First-principles data

Calculations on H₂SO₄-mediated Si–O bond scission in the SiO₂ model cluster Si(OH)F₂-OSiH₃ in water (microsolvated by 3 additional H2O, c(preassociated etchant) = 1 mol/L, associative path) with PBE0-D3(BJ)/SMD//B3LYP-D4 (remark: this method missed its lab check; in ωB97M-V/SMD it lies below a neighboring minimum, so is no barrier from that side) yield a free energy of the hydrogen-transfer transition state TS2 with respect to the isolated reactants at 25 °C of 62.9 kJ mol⁻¹.

Calculations on Rh(acac) adsorbed on Rh(111) precovered with 2.5 I per nm² (1.57 nm² cell, acac: acetylacetonate) with RPBE//rev-vdW-DF2 (remark: the same calculation in rev-vdW-DF2 missed its lab check on clean surfaces) yield a formation energy relative to Rh(s), CH₄(g), H₂O(g) and H₂(g) of 7.80 eV.

Calculations on the gas-phase reaction YCp2(tBu) → YCp2 + tBu with a collision-limit estimate on ωB97M(2)//PBE0-D3(BJ) (remark: not checked against measurements) yield a log10 of an upper bound on the high-pressure rate constant in s⁻¹ at 200 °C of -5.9, a log10 of an upper bound on the high-pressure rate constant in s⁻¹ at 300 °C of -1.3 and a log10 of an upper bound on the high-pressure rate constant in s⁻¹ at 400 °C of 1.9.

With ωB97M-V//r2SCAN+rVV10, we obtain for GaBr₃-adsorbed α-cristobalite SiO₂ (101) surface, 4.9 single silanol groups/nm² (non-dissociative adsorption, θ = 0.61 nm⁻²) (remark: the same calculation in r2SCAN+rVV10 missed its lab check; counts from the monomer, though the vapour can be largely dimers) an E_slab+ads − E_slab − E_ads,free of -1.22 eV.

With PBEsol ΔSCF on r2SCAN+rVV10 geometries, we obtain for an O atom (bonded to C, and to Ir of the surface) of intact adsorbed CF3COOH on Ir(111)-(2×2)-O (θ = 1/4, fcc sites) (adsorbate coverage of 0.98 per nm²) (remark: not checked against measurements; at best metastable, as a reacted form is lower; a bond of the surface opens) an O 1s CLS vs. C-bonded O in gas-phase CF₃COOH (WF of the adsorbate-free surface added) of -3.20 eV.

Calculations on an isolated neutral Ne–K atom pair (best candidate found for the electronic ground state) with scalar-relativistic r2SCAN yield an energy separation of the two lowest-lying electronic configurations found at an internuclear distance of 0.6 Å of 0.64 eV, an energy separation of the two lowest-lying electronic configurations found at an internuclear distance of 0.7 Å of 0.97 eV, an energy separation of the two lowest-lying electronic configurations found at an internuclear distance of 0.8 Å of 0.82 eV, an energy separation of the two lowest-lying electronic configurations found at an internuclear distance of 0.9 Å of 0.81 eV and an energy separation of the two lowest-lying electronic configurations found at an internuclear distance of 1 Å of 0.91 eV.

Calculations on the aqueous ligand substitution [TaO(OH)₄(H₂O)]⁻ + HF → [TaF(OH)₅]⁻ + H₂O with DLPNO-CCSD(T)/CBS//B3LYP-D4 plus ωB97M-V/SMD solvation with no outer waters (remark: not checked against measurements, and ωB97M-V/SMD's mean absolute error on binding constants is 8.1 log units) yield a decadic logarithm of Keq at 25 °C of 8.1.

Calculations on AlH2Cp adsorbed on Al/Rh-terminated RhAl(110) with optB88-vdW//rev-vdW-DF2 (remark: the same calculation in rev-vdW-DF2 missed its lab check on binding energies; some starts fell apart, so it may be short-lived) yield an adsorption Gibbs free energy ΔG_ads(T, p) at T = 200 °C and p = 10 Pa, harmonic approximation of -1.57 eV, an adsorption Gibbs free energy ΔG_ads(T, p) at T = 300 °C and p = 10 Pa, harmonic approximation of -1.27 eV and an adsorption Gibbs free energy ΔG_ads(T, p) at T = 400 °C and p = 10 Pa, harmonic approximation of -0.97 eV.

With r2SCAN+rVV10 on rescaled r2SCAN geometries, we obtain for interstitial carbon (Cᵢ) in RuSi (ruthenium monosilicide) (Pm3̄m) (C in its ground-state site, adjacent to 2 Si and 4 Ru, diamond as the carbon reference state) (remark: not checked against measurements) a solution energy without ZPE correction of 3.58 eV.

Calculations on a Zn atom (bonded to 5 O; 3.68 Å from the defect) at interstitial H (charge +1; as a hydroxyl; nearest metals Zn at 2.5 Å, Zn at 2.5 Å, In at 2.7 Å, Ga at 3.0 Å and Ga at 3.0 Å) in amorphous InGaZnO₄ generated with a cooling rate of 270 K/ps with LAK on r2SCAN geometries (remark: such values missed their lab check; a learned potential made the glass) yield a nuclear quadrupole coupling constant C_Q of ⁶⁷Zn of 21.8 MHz.

With scalar-relativistic r2SCAN, we obtain for an isolated neutral Co–W atom pair (lowest electronic state found, unrestricted calculation) a net unpaired electron count at an internuclear distance of 0.3 Å of 3, a net unpaired electron count at an internuclear distance of 0.35 Å of 3, a net unpaired electron count at an internuclear distance of 0.4 Å of 1, a net unpaired electron count at an internuclear distance of 0.45 Å of 3, a net unpaired electron count at an internuclear distance of 0.5 Å of 3 and a net unpaired electron count at an internuclear distance of 0.6 Å of 5.

With transition-state theory on r2SCAN+rVV10, we obtain for the reaction P-O + H2 → P-H + H-O of one molecule with one P-O bond in borophosphosilicate glass with a 3:2:14 molar ratio of boron to phosphorus to silicon (model composition Si₂₈B₆P₄O₇₅) (one typical scissile bond of 1.56 Å, first coordination shell of the attacked P: 4 O, of the leaving O: 1 P and 1 Si subtending 147°) (remark: not checked against measurements; the glass is a bond-switching model; the highest of 2 saddles; the H passes by way of another atom; a higher saddle may lie on the way; no tunnelling or back reaction) a log10 prefactor (s⁻¹, incl. ZPE term, 900 °C) of 8.7.

With r2SCAN+rVV10 on r2SCAN geometries, we obtain for decohesion at a (111) layer of silver atoms substituting for copper in Cu (copper) (Fm3̄m) (Ag areal density 4.52 nm⁻², i.e. 1 per 4 in-plane primitive cells, uncharged cell, interlayer spacing 2.06 Å at the cut) (remark: not checked against measurements) an ideal work of separation to form two relaxed surfaces of 3.32 J/m².

With DD-r2SCAN, we obtain for a fluorine–vacancy defect pair (FO–VAl) in theta-aluminium oxide (energetically preferred configuration in each charge state) (remark: not checked against measurements) a defect relaxation volume for q = 0 of -1.4 Å³.

With DFT-PBEsol, we obtain for a (001)-oriented anatase TiO₂/SnO₂ superlattice (1 and 1 cation planes in turn, stress-free, space group I-4m2, the ideal anatase cell's axes a ≤ b, single domain at 0 K and fixed strain) (remark: the same calculation in r2SCAN+rVV10 missed its lab check) a finite-field dielectric constant along the stacking direction between ±1 MV/cm of 13.7, an electric-field-induced polarisation along the stacking direction at 1 MV/cm of 1.13 μC/cm² and an energy storage density (ESD) for a cross-plane field of 1 MV/cm of 0.56 J/cm³.

With r2SCAN-D4//ωB97X-D3(BJ), we obtain for the gas-phase oxidative addition CoCp(CO) + SiH2Cl2 → CoH(SiHCl2)Cp(CO) (remark: the same calculation in ωB97M-V missed its lab check on transition metals' reaction enthalpies) a ΔH_rxn at 298 K of -145.6 kJ mol⁻¹.

Calculations on a single Mg atom adsorbed on the bare Ta-terminated θ-TaN(0001) surface with r2SCAN+rVV10 (remark: this method missed its lab check on barriers; the slab's magnetism may be an artefact) yield an adatom migration barrier for hopping in the most favourable direction of 0.152 eV.

With HSE06 on r2SCAN geometries, we obtain for an O atom (bonded to 1 In and 3 Zn; 3.41 Å from the defect) at interstitial H (charge -1; as a hydroxyl; nearest metals Zn at 2.3 Å, Zn at 2.4 Å, Zn at 2.4 Å, Zn at 2.5 Å and In at 2.8 Å) in amorphous In-Zn oxide (In:Zn = 1:5) (remark: such values missed their lab check; a learned potential made the glass; it may ionize in a larger cell; metals trap two of the electrons, and in HSE06 such forms are almost never as stable as charge +1) a C_Q(¹⁷O) of 2.70 MHz.

With scalar-relativistic r2SCAN, we obtain for an isolated pair of neutral Rh and Cd atoms (lowest electronic state found) a highest occupied one-electron energy level at an internuclear separation of 0.35 Å of -3.94 eV, a highest occupied one-electron energy level at an internuclear separation of 0.4 Å of -4.96 eV, a highest occupied one-electron energy level at an internuclear separation of 0.45 Å of -4.13 eV, a highest occupied one-electron energy level at an internuclear separation of 0.5 Å of -5.56 eV, a highest occupied one-electron energy level at an internuclear separation of 0.6 Å of -5.03 eV and a highest occupied one-electron energy level at an internuclear separation of 0.7 Å of -5.39 eV.

Calculations on the reaction MoO2Br2* → MoOBr2* + O* on Mo(110) with rev-vdW-DF2 (remark: it probably has a faster way to split; further bonds break past the saddle) yield a length of the breaking Mo-O bond in the transition state of 2.71 angstrom, a modulus of the imaginary harmonic frequency of the transition structure on a rigid slab of 41 cm-1, a q_ads(TS), net Bader charge of -2.51 e and a change in forward activation energy on including zero-point energy of -0.02 eV.

With r2SCAN ΔSCF, we obtain for a metal with a share of the trapped electrons at an O vacancy (charge 0) in indium zinc oxide (amorphous, 2 In per 1 Zn) (remark: not checked against measurements; a learned potential made the glass; some sites may ionize in a larger cell) an average In 3d chemical shift at 7 indium sites from the mean indium binding energy in the defect-free film of -0.31 eV, an In 3d BE shift vs. the defect-free film's In mean (lowest of 7 In sites) of -0.94 eV, an In 3d BE shift vs. the defect-free film's In mean (highest of 7 sites occupied by In) of 0.02 eV and a 1σ spread of the In 3d core-level binding-energy shift over 7 sites where that atom is In of 0.33 eV.

Calculations on a gold-vacancy complex (AuSi–VSi) in Si (silicon) (charge -1, atom: Si with 3 Si at 2.36 to 2.43 Å and 1 Au at 2.65 Å, 2.1 Å from the defect) with HSE06 ΔSCF on r2SCAN geometries (remark: such values missed their lab check; one k-point can split like atoms by about 0.3 eV; the frozen core may make Si's shifts 10 to 20% too large) yield a Si 2p core-electron binding energy shift (ΔCEBE) relative to the pristine lattice of -0.20 eV.

With HSE06 on r2SCAN geometries, we obtain for Ge (Fd-3m) with Sn on 1.85% of the Ge sites (8.1×10²⁰ cm⁻³) (periodic array of neutral dopants, at the undoped r2SCAN lattice, no spin-orbit coupling, conduction band edge taken at L) (remark: this method missed its lab check; the band edge that is followed isn't the host's outermost in this method) a computed change in Eg with doping (host-like valence edge to host-like conduction edge) of -0.006 eV.

With DFT-r2SCAN, we obtain for an H atom (neighbours In at 1.85 Å (which has 4 O), In at 2.04 Å (4 O); nearest O at 2.68 and 2.85 Å) at an O vacancy holding one H (charge +1; as H on metal; the missing O was bonded to 2 In and 1 Zn; nearest metals In at 1.9 Å, In at 2.2 Å, Zn at 3.0 Å, Ga at 3.2 Å and In at 3.7 Å) in amorphous phase of In-Ga-Zn-O with 3:1:1 cation stoichiometry (remark: such values missed their lab check, which had only other elements; a learned potential made the glass; includes a lasting rearrangement of the glass) a ²H C_Q of 0.061 MHz and a quadrupolar asymmetry of 0.08.

With PBE0-D3(BJ)//ωB97X-D3(BJ), we obtain for the gas-phase ion-pair formation e⁻ + Fe(CO)4(OH2) → Fe(CO)3(OH2)⁻ (as loosely held pieces) + CO⁺ + e⁻ (remark: not checked against measurements; the double hybrid and the other functionals disagree; a ground state's spin is unsure) an Eth (thermochemical, 0 K) of 13.81 eV.

With B2GP-PLYP-D3(BJ)//ωB97X-D3(BJ), we obtain for the gas-phase dissociation ZrFCl → ZrF + Cl (remark: not checked against measurements; a ground state's spin is unsure; spin-contaminated) a bond dissociation energy (BDE) at 0 K of 5.21 eV.

Calculations on hexafluoroacetylacetone (enol) adsorbed on bare Ni(111) (non-dissociative adsorption, θ = 1.20 nm⁻²) with vdW-DF2 (remark: the same calculation in r2SCAN+rVV10 missed its lab check) yield an E_slab+ads − E_slab − E_ads,free of -0.36 eV.

With DFT-r2SCAN, we obtain for an In atom (bonded to 6 O; 2.56 Å from the defect) at an O vacancy holding two H (charge +2; as one H on metal and a hydroxyl; the missing O was bonded to 1 In and 3 Zn; nearest metals Zn at 2.0 Å, Zn at 2.3 Å, Zn at 2.4 Å, In at 2.4 Å and Zn at 3.2 Å) in indium zinc oxide (amorphous, 1 In per 3 Zn) (remark: not checked against measurements; a learned potential made the glass; without the cell's charged background, about 0.2 eV higher per unit of positive charge; with the core hole its sign may differ) an initial-state ΔBE(In 1s) vs. the In mean in the defect-free film of 0.23 eV and a ΔEB(In 1s, initial state) with respect to the same site in the defect-free cell of 0.17 eV.

With r2SCAN+rVV10, we obtain for Er-doped polar orthorhombic HfO₂ (Pca2₁) with Er on 6.25% of cation sites and charge-compensating vacancies on 1.56% of O sites ((111) film, equibiaxial strain +2%, one SQS realization, cell contents Hf₃₀Er₂O₆₃) (remark: not checked against measurements) a unit-cell parameter a of 5.286 angstrom, a b of 5.076 angstrom and a c-axis lattice constant of 5.105 angstrom.

Calculations on an isolated slab with 6 metal-atom layers built from bulk ferroelectric Pca21 ZrO₂ in the (100) orientation (polar axis c, 1×2 cell, bare, doped with 1 Al for Zr and 1 interstitial H per 51 Å² cell, dopants in the second cation layer) with LDA on r2SCAN+rVV10 geometries (remark: the same calculation in r2SCAN+rVV10 missed its lab check; the doped film is only metastable; the doped film is only metastable with the dopants in the middle) yield a segregation energy E_seg relative to the slab centre (negative = favourable) of -0.502 eV per Al.

Calculations on an unsupported 1.78-nm-thick nanosheet with (101) faces, made of WSi₂ (tungsten disilicide) (I4/mmm) (18-atomic-layer slab, both surfaces Si-terminated, unrelaxed spacing of 0.99 Å to the subsurface W layer, T = 300 K, transport along [010]) with DFT-r2SCAN (remark: not checked against measurements) yield a ballistic conductance per width G/W at -0.2 eV relative to the Fermi level of 11.2 G₀/nm, a ballistic conductance per width G/W at -0.1 eV relative to the Fermi level of 10.1 G₀/nm, a ballistic conductance per width G/W at +0.1 eV relative to the Fermi level of 6.75 G₀/nm and a ballistic conductance per width G/W at +0.2 eV relative to the Fermi level of 5.81 G₀/nm.

With HSE06 on r2SCAN+rVV10 geometries, we obtain for polar orthorhombic (Pca21) HfO2 with Mg on 6.25% of the cation sites and compensating vacancies on 3.12% of the O sites (stress-free, one quasi-random Hf30Mg2O62 cell) (remark: not checked against measurements) a computed bandgap energy (counting any defect levels) of 5.4 eV.